Calculated properties

Compound & Symmetry & System & Theory & Remark & Result \\
\hline
wurtzite AlN & P63mc & Be on Al's site next to Hf on Al's site, charge -1, spin 1/2, about C1 symmetry, nucleus: Al with 4 N at 1.87 to 1.92 Å, 2.97 Å from the atom with the most spin & DD-PBE0 on HSE06 geometries & the isotropic part lacks core polarization & ²⁷Al Fermi contact coupling A$_{iso}$ 4.07 MHz; ²⁷Al dipolar hyperfine coupling b (A$_∥$ = a$_{iso}$ + 2b) 6.04 MHz \\
SiH2Cl adsorbed on Ru/Si-terminated CsCl-type RuSi(110) precovered with 2.1 tmm per nm² & - & 0.97 nm² cell, tmm: trimethylenemethane & optB88-vdW//rev-vdW-DF2 & the same calculation in rev-vdW-DF2 missed its lab check on clean surfaces & formation energy (gas-phase references: SiH$_4$, HCl, H$_2$) -2.29 eV; adsorption energy relative to that on the clean surface (positive = destabilized) -0.15 eV \\
sinoite (disilicon dinitride oxide) & - & aluminum–phosphorus complex ($\mathrm{Al_{Si}}$–$\mathrm{P_{Si}}$), charge 0, atom: Al with 1 O at 1.77 Å and 3 N at 1.81 to 1.82 Å, part of the defect & r²SCAN & - & ground-state partial charge on aluminum from Bader analysis 2.45 e \\
Hf(NMe2)4 adsorbed on Ge(100)-(2×1), with one SH and one H on each dimer, and every SH on the same side of the row & - & coverage 0.78 per nm², reacted: HfC8H25N4 (with H from the surface, on S) & HSE06-D3//r²SCAN+rVV10 & not checked against measurements; other products may be lower & reactive adsorption energy from the gas (negative if exothermic) -1.60 eV \\
amorphous ZrSiO4 & - & one Kr atom, at one cell's lowest site, centred 2.41 Å from the nearest atom of the undisturbed glass, closest contact Kr to O 2.69 Å & rev-vdW-DF2 on r²SCAN+rVV10 geometries & not checked against measurements; a learned potential made the glass & dissolution energy (referenced to the free gas, negative if favorable) 0.98 eV \\
a-In-Ga-O (cation ratio In:Ga = 1:5) & - & Ga atom (bonded to 5 O; 3.86 Å from the defect) at an O vacancy holding two H (charge 0; as two H on metals; the missing O was bonded to 3 Ga; nearest metals Ga at 1.9 Å, Ga at 1.9 Å, Ga at 2.1 Å, Ga at 3.1 Å and Ga at 3.6 Å) & HSE06 on r²SCAN geometries & such values missed their lab check; a learned potential made the glass & ⁷¹Ga C_Q -16.9 MHz \\
Ru & P63/mmc & solute Mn on the (0001) surface, unreconstructed, with the B step (close-packed, with a triangular microfacet), on the vicinal (01-19) surface with terraces 10.5 Å wide on average, between A and B steps in turn, one Mn per 8.1 Å of step, with Mn as an adatom on the terrace, in an fcc hollow & GGA-PBEsol & not checked against measurements; on a coarse k-mesh & relative energy ΔE with respect to the preferred terrace adatom site 0.16 eV \\
single free-standing layer of hexagonal BN & - & one impact of a neutral 25 eV F atom, at normal incidence, aimed 0.1 Å from the highest B, flight line 0.10 Å from B and 1.38 Å from N, both in the top level, 0 K slab, depth below the top host atom, with heights above it negative & r²SCAN molecular dynamics & one trajectory, not a mean & slab kinetic energy at 0.6 fs 0.00 eV; slab kinetic energy at 4.5 fs 0.01 eV; slab kinetic energy at 8.4 fs 0.06 eV; slab kinetic energy at 12.3 fs 0.36 eV; slab kinetic energy at 14.7 fs 5.69 eV; slab kinetic energy at 28.1 fs 12.62 eV \\
aqueous cleavage of the Zn-O bond of Zn(OH)(H2O)2-OSn(OH)3 (a cluster model of an oxide of In, Ga, Zn or Sn, such as IGZO or ITO) by H2O2 (keeping its O-O bond) & - & explicit solvation by 3 further H2O, 1 mol dm⁻³ etchant, mechanism in which the metal first coordinates the new ligand & PBE0-D3(BJ)/SMD//B3LYP-D4 & this method missed its lab check; includes the metal's uptake of water; the metal may hold too few waters; forms with a further bridge, which can be much lower, were left out & G$_{rel}$ of the reactant complex (RC) at 25 °C, with the infinitely separated reactants set to zero -90.6 kJ mol⁻¹; ΔG‡(TS1) vs. separated reactants (Zn–O formation, 25 °C) -75.0 kJ mol⁻¹; free energy of intermediate 1 (bond not yet cleaved, new ligand other than water bound to the metal) at 25 °C with respect to the separated reactants -73.8 kJ mol⁻¹; Gibbs energy of the 2nd intermediate with respect to the infinitely separated reactants at 25 °C (bond retained, new group other than water coordinated to the metal) -79.5 kJ mol⁻¹; G$_{rel}$ of the 3rd TS (Zn-O bond-breaking step, T = 25 °C, zero at isolated reactants) -46.9 kJ mol⁻¹; Gibbs free energy change from the separated reactants to the product complex at 25 °C -60.7 kJ mol⁻¹ \\
bimolecular gas-phase exchange MoBr$_4$ + SiH(CH$_3$)$_3$ → MoHBr$_3$ + SiBr(CH$_3$)$_3$ & - & - & ωB97M-V//ωB97X-D3(BJ) & not checked against measurements & reaction enthalpy ΔH$_r$ (298 K) -2.3 kJ mol⁻¹; Gibbs free energy change for the reaction at 100 °C and 1 bar -9.5 kJ mol⁻¹; Gibbs free energy change for the reaction at 200 °C and 1 bar -12.3 kJ mol⁻¹; Gibbs free energy change for the reaction at 300 °C and 1 bar -15.3 kJ mol⁻¹; Gibbs free energy change for the reaction at 400 °C and 1 bar -18.4 kJ mol⁻¹ \\
the transition state of the gas-phase protolysis Pt(CH3)2(cod) + (CH3)2NNH2 → Pt(CH3N(CH3)NH)(CH3)(cod) + CH4 & - & singlet path; cod: 1,5-cyclooctadiene & ωB97X-D3(BJ) & - & magnitude of the imaginary wavenumber 1574 cm-1; Pt–H bond length (additional bond between the reactants) 2.04 Å; Pt-H Mayer bond order (extra bond between the reactants) 0.12; Hirshfeld charge of the first reactant fragment 0.07 e \\
ordered AlSb$_{0.5}$As$_{0.5}$ & No. 115 & aluminum-site lead, alloy with an ordered atomic arrangement & DD-RSH-CAM & this method missed its lab check & upper limit of the stable charge-state range 1 e \\
a-In-Zn-O (cation ratio In:Zn = 1:5) & - & O atom (bonded to 1 In and 4 Zn; 4.00 Å from the defect) at interstitial H (charge -1; as H on metal; nearest metals In at 1.8 Å, Zn at 1.8 Å, Zn at 2.8 Å, Zn at 2.9 Å and Zn at 3.0 Å) & HSE06 on r²SCAN geometries & such values missed their lab check; a learned potential made the glass; usually not the lowest form at this charge; the sign means little, as η is near 1 & NQCC C_Q for ¹⁷O 1.52 MHz \\
monoclinic ZrO2 & P21/c & C on O's site next to Ti on Zr's site, in its lowest form at each charge & DD-r²SCAN & not checked against measurements & lowest principal value of the defect elastic dipole, q = +2, Fermi energy at the valence-band maximum (expansion positive) -8.0 eV; middle eigenvalue of the elastic dipole tensor, charge state +2, E$_F$ at the valence band maximum (positive for lattice expansion) -7.1 eV; largest eigenvalue of the defect force-dipole tensor at charge +2, with the Fermi level at the valence band edge (positive when the defect expands the lattice) 1.5 eV \\
Al$_3$Ni$_2$ & No. 164 & titanium diffusion by exchange with a vacancy, substitutional on the Al site, paired with V_Al & optB86b-vdW on r²SCAN geometries & not checked against measurements & E$_b$(solute–vacancy), with E$_b$ > 0 for attraction 0.14 eV \\
α-quartz silica & No. 154 & magnesium–sodium complex ($\mathrm{Mg_{Si}}$–$\mathrm{Na_{i}}$), charge 0, spin 1/2, about C1 symmetry, nucleus: O with 2 Si at 1.62 Å, 2.6 Å from the atom with the most spin & r²SCAN on HSE06 geometries & - & e²qQ/h for ¹⁷O -4.92 MHz; local spin population from Voronoi analysis 0.042 electrons \\
a-SiO$_2$/a-InGaZnO$_4$ stack & - & O atom (bonded to 2 Ga at 1.81 to 1.82 Å with an angle of 151°; 1.9 Å from the defect's centre; 3.9 Å into the amorphous InGaZnO4 from the interface) at a Ga vacancy with added 2 H (charge -1; 2.4 Å into the amorphous InGaZnO4 from the interface) in a stack & PBEsol ΔSCF on HSE06 geometries & atoms' shifts narrowly missed their lab check; one small model of the interface; includes a wider rearrangement of the stack; atoms move off their sites & O 1s binding energy shift relative to the average inside the defect-free amorphous InGaZnO$_4$ -0.15 eV; initial-state contribution to the O 1s core-level shift relative to the mean line position inside defect-free amorphous InGaZnO$_4$ -0.52 eV; core-hole relaxation contribution to the O 1s chemical shift vs. the defect-free a-InGaZnO$_4$ interior average 0.37 eV \\
Si(100)-(2×1), with one F on each dimer atom & - & etch step (*O)(*Si)(*SiF)SiF + F2(g) → (*O)(*SiF)SiF2 + *SiF (F2 breaking the Si-Si back bond; O inserted in one of its back bonds), 1.18 nm² cell & r²SCAN+rVV10 & - & shift in the out-of-plane dipole per cell relative to the pre-step surface (positive toward vacuum, after reaction and loss of any volatile product) 0.02 e Å \\
Sc at the bcc-Mo Σ17 (530)[001] symmetric tilt grain boundary & - & solute swapped for a Mo atom 3.0 Å from the plane of the boundary, one per 0.87 nm² of boundary area & r²SCAN & this method missed its lab check & segregation energy from substitutional solution in bulk molybdenum (negative when the solute is bound) -0.25 eV \\
a CuInP2S6-type monolayer of CuInP2Se6 & - & at +2% biaxial strain, uniform polarization reversal at fixed lattice & GGA-PBEsol & not checked against measurements & switching barrier 104.52 meV per 10-atom cell \\
gaseous NO & - & name: nitric oxide & binary-encounter-Bethe (BEB) theory on Hartree-Fock orbitals with an ωB97M-V threshold & this method missed its lab check & σ$_{max}$ (total electron-impact ionization) 2.72 Å² \\
amorphous oxide with a metal composition of In:Ga:Zn = 2:1:3 & - & O atom (bonded to 1 In and 3 Zn; 3.72 Å from the defect) at interstitial H (charge -1; as H on metal; nearest metals Zn at 1.7 Å, In at 1.9 Å, Zn at 2.9 Å, Zn at 3.4 Å and Ga at 3.5 Å) & HSE06 on r²SCAN geometries & such values missed their lab check; a learned potential made the glass; usually not the lowest form at this charge; includes a lasting rearrangement of the glass & NQCC C_Q for ¹⁷O -2.09 MHz \\
Si$_2$Cl$_6$* dissociating to SiCl$_2$SiCl$_3$* + Cl* on Ni/Si-terminated NiSi(111) at 0.6 iPr-dad/nm² & - & 1.54 nm² cell, iPr-dad: 1,4-diisopropyl-1,4-diazabutadiene & harmonic transition-state theory on r²SCAN+rVV10//rev-vdW-DF2 & the same calculation in rev-vdW-DF2 missed its lab check on clean surfaces' barriers; may be too fast, as any rise to the separated fragments isn't counted & log10(k$_f$/s⁻¹) at 200 °C 6.1; log10(k$_f$/s⁻¹) at 300 °C 7.3; log10(k$_f$/s⁻¹) at 400 °C 8.1; log10 of the reactive sticking coefficient at 300 °C, neglecting site blocking by the layer -4.2 \\
free-standing ($\bar{1}$11) slab of monoclinic (P21/c) HfO$_2$ with 6 cation layers & - & with 2 H2O taken up on each face, doped with 2 N for O and 1 O vacancy per 44 Å² cell, dopants in the outermost cation layer & one-shot HSE06 on r²SCAN+rVV10 orbitals and geometries & the same calculation in r2SCAN+rVV10 missed its lab check & E$_{seg}$ relative to the film center (negative favors segregation) -1.987 eV per N \\